formula	case	method	remark	result
the gas-phase ion-pair formation e⁻ + ZrCl3(OSiMe3) → ZrCl3⁻ + OSiMe3⁺ (rearranged) + e⁻	-	PBE0-D3(BJ)//ωB97X-D3(BJ)	not checked against measurements; a ground state's spin is unsure	thermochemical threshold energy at 0 K 10.41 eV
a free-standing (101) film of 8 cation layers cut from polar orthorhombic (Pca21) Hf0.5Zr0.5O2	polar axis c, Hf and Zr in alternate planes, with 3 H2O taken up on each face and 1 × (H⁺ taken off on the positive face and H⁺ added on the negative face) per 37 Å² cell	r2SCAN+rVV10	not checked against measurements	effective coordination number in cation layer 7 (counted from the polarization's positive face) 6.9; effective coordination number in cation layer 8 (counted from the polarization's positive face) 6.3
ZrO₂:Gd (6.25 cat%) in the monoclinic P21/c phase with compensating V_O on 1.56% of sites	in-plane lattice fixed to the polar phase's (001) plane at +1% biaxial strain, most stable orientation of this phase, one Zr₃₀Gd₂O₆₃ special quasirandom structure	HSE06 on r2SCAN+rVV10 geometries	not checked against measurements; 4f levels left out	highest filled level relative to the polar Pca21 film's (aligned at the anions) -0.06 eV; lowest empty level relative to the polar Pca21 film's (aligned at the anions) 0.16 eV
formation of [Ta(NH₂O)(OH)₄(H₂O)] and H₂O from [TaO(OH)₃(H₂O)₂] and NH₂OH in aqueous solution	ligand, in any protonation state: hydroxylamine	ωB97M-V/SMD//B3LYP-D4 with 12 explicit outer waters plus a DLPNO-CCSD(T) correction found without them	not checked against measurements, and ωB97M-V/SMD's mean absolute error on binding constants is 1.8 log units	log10 of the equilibrium constant at 25 °C 1.1